First-principles data

ωB97M-V//ωB97X-D3(BJ) gives the gas-phase dissociative ionization e⁻ + AsMe2(NEt2) → AsMe(NEt2)⁺ + CH3 + 2 e⁻ (remark: not checked against measurements) a thermochemical threshold Eth(0 K) of 8.79 eV.

ωB97M-V//ωB97X-D3(BJ) gives the gas-phase dissociative electron attachment e⁻ + YCl2(OtBu) → YCl2 + OtBu⁻ (remark: not checked against measurements) a thermochemical threshold Eth(0 K) of 3.41 eV.

ωB97M-V//ωB97X-D3(BJ) gives the gas-phase ion-pair formation e⁻ + Mg(NEtMe)2 → Mg(NEtMe)⁻ + NEtMe⁺ (rearranged) + e⁻ (remark: not checked against measurements) a thermochemical threshold Eth(0 K) of 7.07 eV.

CCSD(T)//ωB97X-D3(BJ) predicts that the gas-phase dissociative electron attachment e⁻ + InMe2(tBu) → InMe2⁻ + tBu (remark: not checked against measurements) has a thermochemical threshold Eth(0 K) of 0.98 eV.

CCSD(T)//ωB97X-D3(BJ) predicts that the gas-phase dissociative ionization e⁻ + ZnHPh → ZnPh + H⁺ + 2 e⁻ (remark: not checked against measurements) has a thermochemical threshold Eth(0 K) of 17.00 eV.

PBE0-D3(BJ)//ωB97X-D3(BJ) gives the gas-phase ion-pair formation e⁻ + Ti(GeH3)(NMe2)3 → Ti(GeH3)(NMe2)2⁻ + NMe2⁺ (rearranged) + e⁻ (remark: not checked against measurements) a thermochemical threshold Eth(0 K) of 8.45 eV.

PBE0-D3(BJ)//ωB97X-D3(BJ) gives the gas-phase dissociative electron attachment e⁻ + Pt(MeCp)HMe2 → PtHMe2⁻ + MeCp (remark: not checked against measurements) a thermochemical threshold Eth(0 K) of 1.33 eV.

CCSD(T)//ωB97X-D3(BJ) predicts that the gas-phase dissociative electron attachment e⁻ + YH(OEt)2 → Y(OEt)2⁻ + H (remark: not checked against measurements) has a thermochemical threshold Eth(0 K) of 1.97 eV.

r²SCAN-D4//ωB97X-D3(BJ) gives the gas-phase dissociative ionization e⁻ + CrO2(NEtMe)2 → CrO2(NEtMe)⁺ (rearranged) + NEtMe + 2 e⁻ (remark: not checked against measurements; the double hybrid and the other functionals disagree; a ground state's spin is unsure) a thermochemical threshold Eth(0 K) of 11.05 eV.

B2GP-PLYP-D3(BJ)//ωB97X-D3(BJ) gives the gas-phase dissociative electron attachment e⁻ + AlMe2(NC4H8) → AlMe(NC4H8) + CH3⁻ (ligand: pyrrolidino) (remark: not checked against measurements) a thermochemical threshold Eth(0 K) of 3.54 eV.

B2GP-PLYP-D3(BJ)//ωB97X-D3(BJ) predicts that the gas-phase dissociative electron attachment e⁻ + Y(NMe2)3 → Y(NMe2)2⁻ + NMe2 (remark: not checked against measurements) has a thermochemical threshold Eth(0 K) of 2.85 eV.

CCSD(T)//ωB97X-D3(BJ) predicts that the gas-phase ion-pair formation e⁻ + SiMe3(NHtBu) → SiMe3⁻ + NHtBu⁺ (rearranged) + e⁻ (remark: not checked against measurements) has a thermochemical threshold Eth(0 K) of 8.53 eV.

r²SCAN-D4//ωB97X-D3(BJ) gives the gas-phase ion-pair formation e⁻ + AsMe2(OSiMe3) → AsMe(OSiMe3)⁺ + CH3⁻ + e⁻ (remark: not checked against measurements) a thermochemical threshold Eth(0 K) of 9.76 eV.

B2GP-PLYP-D3(BJ)//ωB97X-D3(BJ) predicts that the gas-phase dissociative ionization e⁻ + MnCp(CO)(NH3) → MnCp(CO) + NH3⁺ + 2 e⁻ (remark: not checked against measurements; a ground state's spin is unsure; spin-contaminated) has a thermochemical threshold Eth(0 K) of 10.53 eV.

r²SCAN-D4//ωB97X-D3(BJ) gives the gas-phase dissociative ionization e⁻ + NbF4(NEtMe) → NbF4 + NEtMe⁺ (rearranged) + 2 e⁻ (remark: not checked against measurements) a thermochemical threshold Eth(0 K) of 8.43 eV.

PBE0-D3(BJ)//ωB97X-D3(BJ) gives the gas-phase dissociative electron attachment e⁻ + NbF5(NHMe2) → NbF4(NHMe2)⁻ + F (remark: not checked against measurements; a ground state's spin is unsure) a thermochemical threshold Eth(0 K) of 4.79 eV.